Simulation summary

Task: estimate the DFT-HSE06 result for Cs2CuF4 (Cmce).
Answer: calculated VBM–CBM gap 5.05 eV

Q: What does DFT-r2SCAN give for Tl4WO5 (Cc)?
A: The atomic volume is 24.3 Å³/atom.

Q: What does DFT-HSE06 give for NaAu3Tl2As2 (R3m)?
A: The calculated VBM–CBM gap is 0.26 eV.

Task: estimate the DFT-r2SCAN result for NpCoGa7 (P4mm).
Answer: atomic volume 18.1 Å³/atom

Task: estimate the DFT-r2SCAN result for NaLi2 (P63/mmc).
Answer: calculated VBM–CBM gap 0.00 eV

Task: estimate the DFT-r2SCAN result for NaCrVF6 (P42nm).
Answer: magnetic moment per atom 0.00 Bohr magnetons per atom

Q: What does r²SCAN+rVV10 give for Tl4TaS4I (P63)?
A: The mass per unit volume is 6.49 g/cm³, the energy relative to competing phases is 83 meV atom⁻¹ and the crystal binding energy relative to isolated atoms is 3.85 eV per atom.

Q: What does DFT-PBEsol give for Li2CaRu3P3 (P4/nmm)?
A: The mass per unit volume is 5.13 g/cm³ and the electronic DOS g(EF) is 0.19 per eV per atom.

Task: estimate the DFT-HSE06 result for CsRbZrF6 (F-43m).
Answer: calculated minimum vertical gap between the valence and conduction bands 9.40 eV

Q: What does DFT-PBE give for Cs3Ag3P2 (R-3m)?
A: The mass per unit volume is 4.93 g/cm³, the energy relative to competing phases is -63 meV atom⁻¹ and the crystal binding energy relative to isolated atoms is 2.42 eV per atom.

Task: estimate the r²SCAN+U result for Pb2TiVO6 (Pmm2).
Answer: calculated minimum vertical gap between the valence and conduction bands 1.85 eV

Q: What does r²SCAN with spin-orbit coupling give for CsNaRe2O8 (P-3m1)?
A: The Eg (r2SCAN+SOC) is 4.92 eV.

Task: estimate the DFT-r2SCAN result for MgZn2-type CaCd2.
Answer: mass per unit volume 5.89 g/cm³, energy relative to competing phases -62 meV atom⁻¹, crystal binding energy relative to isolated atoms 1.78 eV per atom and electronic DOS g(EF) 0.42 per eV per atom

Task: estimate the r²SCAN+rVV10 result for Po2S (R3m).
Answer: magnetic moment per atom 0.00 Bohr magnetons per atom

Task: estimate the DFT-r2SCAN result for CaSO4 (I-42m).
Answer: mass per unit volume 3.01 g/cm³ and crystal binding energy relative to isolated atoms 5.10 eV per atom
Experiment gives CaSO4 (Cmcm) a cohesive energy of 2887.8 kJ/mol (298 K, standard enthalpy of atomisation). Experiment gives CaSO4 (anhydrite, Cmcm) a density of 2.98 g/cm³ (from specific gravity).

Task: estimate the HSE06+D3 result for SbAsTe3 (P1).
Answer: magnetic moment per atom 0.00 Bohr magnetons per atom